Simulation summary

Q: What does DFT-r2SCAN give for dipotassium hexachlorotungstate in Fm-3m (+1% biaxial strain in the (001) plane)?
A: The volume is 26.2 Å³/atom.

Q: What does DFT-PBEsol give for ordered Cd0.5Mg0.5S0.5Te0.5 in P3m1?
A: The formation energy is -0.73 eV/atom.

Task: estimate the DFT-PBE result for ordered Ga1.5Al0.5O3 in R-3.
Answer: formation energy -2.11 eV/atom

Task: estimate the SevenNet-l3i5+D3(BJ) (machine-learned potential) result for Li2NiMn3O8 in R-3m (+1% biaxial strain in the (0001) plane, other dimensions held) (remark: not the ground state).
Answer: energy relative to the unstrained cell 1.823 meV/atom and mean in-plane stress, positive in tension 2.833 GPa

Q: What does DFT-PBE give for Fe5CuSe6 in R-3 (on the lattice of Mn5CuSe6)?
A: The density of states within about 0.4 eV of the Fermi level is 1.211 states/eV per atom, the spin polarisation near the Fermi level is -39.27 % and the largest spin moment on one atom is 3.048 μB.

Q: What does DFT-PBEsol give for ilmenite CdSnO3 in R-3 (+1.5% biaxial strain in the (11-20) plane)?
A: The volume is 13.3 Å³/atom.

Task: estimate the PW91 result for ScGa3O6 in Cm.
Answer: electron effective mass 0.29 m_e

Q: What does DFT-PBEsol give for Fe6Zn2CSe in P4/mmm?
A: The magnetic moment is 1.15 μB/atom.

Q: What does DFT (LDA) give for 4H hexagonal metallic silver (started as P63/mmc) (remark: doubtful: it includes the strain energy of another functional's geometry)?
A: The energy relative to the fcc structure is 3.26 meV/atom.

Task: estimate the rev-vdW-DF2 result for FeCo3 intermetallic in P4/mmm (+2% biaxial strain in the (001) plane, other dimensions held).
Answer: theoretical band gap 0.00 eV

Q: What does DFT-PBE give for yttrium nickel borocarbide in I4/mmm (at 15 GPa)?
A: The change in volume is -6.816 %.

Q: What does DFT-r2SCAN give for B2 iron rhodium (-4.5% biaxial strain in the (001) plane, other dimensions held)?
A: The theoretical band gap is 0.00 eV.

Q: What does DFT-PBEsol give for B2 CoFe in Pm-3m?
A: The magnetic moment is 2.26 μB/atom.
Experiment gives CoFe (Pm-3m) a saturation moment per atom of 2.35 μB (CsCl type (B2), atomically ordered).

Task: estimate the DFT (LDA) result for the tungsten titanium nitride WTi3N4 in P-3m1.
Answer: volume 9.5 Å³/atom

Task: estimate the DFT-PBE result for the cadmium zinc selenide CdZn2Se3 in P3m1.
Answer: hole mass (harmonic mean over directions) 0.252 m_e

Task: estimate the PBE+D4 result for ordered InTe0.5Se0.5 in Cm (-2.4% uniaxial strain along [100]).
Answer: hole mass (harmonic mean over directions) 0.118 m_e, energy relative to the unstrained cell 2.824 meV/atom and uniaxial stress, positive in tension -1.163 GPa